rhombohedral potassium copper iridium oxide (K₂Cu₂IrO₆) [R3̄m] / r2SCAN+U / mean Bader basin volume (K) 18.2 Å³ / mean Bader basin volume (Cu) 13.4 Å³ / mean Bader basin volume (Ir) 10.4 Å³ / mean Bader basin volume (O) 13.8 Å³
rhombohedral calcium mercury gallium chloride (CaHgGa₂Cl₈) [R3̄] / r2SCAN+rVV10 / mean Bader basin volume (Ca) 13.4 Å³ / mean Bader basin volume (Hg) 39.2 Å³ / mean Bader basin volume (Ga) 11.0 Å³ / mean Bader basin volume (Cl) 31.3 Å³
tetragonal barium gold aluminum silicide (Ba₂Au₄AlSi₃) [P4̄m2] / DFT-r2SCAN / mean Bader basin volume (Ba) 24.1 Å³ / mean Bader basin volume (Au) 26.2 Å³ / mean Bader basin volume (Al) 9.8 Å³ / mean Bader basin volume (Si) 17.4 Å³
CaMgPtGa [Amm2] / DFT-r2SCAN / mean Bader basin volume (Ca) 14.5 Å³ / mean Bader basin volume (Mg) 8.5 Å³ / mean Bader basin volume (Pt) 35.2 Å³ / mean Bader basin volume (Ga) 24.7 Å³
Cs2Ag2PbF6 [C2/m] / DFT-r2SCAN / mean Bader basin volume (Cs) 34.6 Å³ / mean Bader basin volume (Ag) 21.9 Å³ / mean Bader basin volume (Pb) 22.0 Å³ / mean Bader basin volume (F) 16.4 Å³
monoclinic Mg₂K₃SbO₆ [C2/m] / DFT-r2SCAN / mean Bader basin volume (K) 16.2 Å³ / mean Bader basin volume (Mg) 4.9 Å³ / mean Bader basin volume (Sb) 9.4 Å³ / mean Bader basin volume (O) 14.7 Å³
tetragonal Nb-V-Ir compound NbV₂Ir [P4₂/mmc] / DFT-r2SCAN / mean Bader basin volume (Nb) 13.6 Å³ / mean Bader basin volume (V) 11.1 Å³ / mean Bader basin volume (Ir) 23.2 Å³
tetragonal uranium iron silicide (UFe₂Si₂) [I4/mmm] / DFT-r2SCAN / mean Bader basin volume (U) 19.9 Å³ / mean Bader basin volume (Fe) 12.9 Å³ / mean Bader basin volume (Si) 16.2 Å³
monoclinic copper gold selenide (CuAuSe₄) [P2₁/m] / DFT-r2SCAN / mean Bader basin volume (Cu) 14.6 Å³ / mean Bader basin volume (Au) 22.4 Å³ / mean Bader basin volume (Se) 24.7 Å³
C15H11BrO3S [P-1] / r2SCAN+rVV10 / mean Bader basin volume (C) 10.5 Å³ / mean Bader basin volume (H) 6.5 Å³ / mean Bader basin volume (O) 16.8 Å³ / mean Bader basin volume (S) 6.7 Å³ / mean Bader basin volume (Br) 32.7 Å³
monoclinic oxovanadium(V) phosphate (VO(PO₄)) [C2/m] / r2SCAN+rVV10 / mean Bader basin volume (V) 6.6 Å³ / mean Bader basin volume (P) 2.7 Å³ / mean Bader basin volume (O) 14.2 Å³
rhombohedral cesium plutonium telluride (CsPuTe₂) [R3̄m] / r2SCAN+rVV10 / mean Bader basin volume (Cs) 40.7 Å³ / mean Bader basin volume (Pu) 23.8 Å³ / mean Bader basin volume (Te) 49.4 Å³
tetragonal NiZnGeO₄ [P4₁22] / r2SCAN+U / mean Bader basin volume (Zn) 10.6 Å³ / mean Bader basin volume (Ni) 8.6 Å³ / mean Bader basin volume (Ge) 6.1 Å³ / mean Bader basin volume (O) 11.5 Å³
Sc3Pd4 [R-3] / DFT-r2SCAN / mean Bader basin volume (Sc) 10.6 Å³ / mean Bader basin volume (Pd) 22.5 Å³
tetragonal Sc₄Ge₂N [I4/mmm] / DFT-r2SCAN / mean Bader basin volume (Sc) 11.5 Å³ / mean Bader basin volume (Ge) 34.3 Å³ / mean Bader basin volume (N) 13.4 Å³
tetragonal strontium palladium zinc germanide (Sr₂Pd₄ZnGe₃) [P4̄m2] / DFT-r2SCAN / mean Bader basin volume (Sr) 18.2 Å³ / mean Bader basin volume (Pd) 21.9 Å³ / mean Bader basin volume (Zn) 15.5 Å³ / mean Bader basin volume (Ge) 19.2 Å³
orthorhombic Y-Pt-Ag compound Y₄PtAg₃ [Pmm2] / DFT-r2SCAN / mean Bader basin volume (Y) 17.2 Å³ / mean Bader basin volume (Pt) 32.2 Å³ / mean Bader basin volume (Ag) 30.3 Å³
rhombohedral lanthanum zinc iodide (La₂Zn₂I) [R3̄m] / r2SCAN+rVV10 / mean Bader basin volume (La) 26.1 Å³ / mean Bader basin volume (Zn) 22.9 Å³ / mean Bader basin volume (I) 43.2 Å³
orthorhombic zirconium rhodium silicide (Zr₂Rh₅Si₃) [Cmc2₁] / DFT-r2SCAN / mean Bader basin volume (Zr) 12.8 Å³ / mean Bader basin volume (Rh) 17.6 Å³ / mean Bader basin volume (Si) 11.8 Å³
monoclinic C₁₅H₁₆N₂OS [P2₁] / r2SCAN+rVV10 / mean Bader basin volume (C) 9.5 Å³ / mean Bader basin volume (H) 6.4 Å³ / mean Bader basin volume (O) 18.9 Å³ / mean Bader basin volume (N) 13.4 Å³ / mean Bader basin volume (S) 26.8 Å³
La2RuAu3Al4 [P-4m2] / DFT-r2SCAN / mean Bader basin volume (La) 21.8 Å³ / mean Bader basin volume (Ru) 26.1 Å³ / mean Bader basin volume (Au) 32.3 Å³ / mean Bader basin volume (Al) 8.8 Å³
Y2Cu4AlSi3 [P-4m2] / DFT-r2SCAN / mean Bader basin volume (Y) 14.9 Å³ / mean Bader basin volume (Cu) 16.3 Å³ / mean Bader basin volume (Al) 8.5 Å³ / mean Bader basin volume (Si) 18.2 Å³
monoclinic sodium gallium bromide (Na₄GaBr₅) [C2/m] / r2SCAN+rVV10 / mean Bader basin volume (Na) 9.6 Å³ / mean Bader basin volume (Ga) 23.2 Å³ / mean Bader basin volume (Br) 40.9 Å³
monoclinic Ca-Mg-Zn compound Ca₃Mg₇Zn₄ [C2/m] / DFT-r2SCAN / mean Bader basin volume (Ca) 16.2 Å³ / mean Bader basin volume (Mg) 13.3 Å³ / mean Bader basin volume (Zn) 46.3 Å³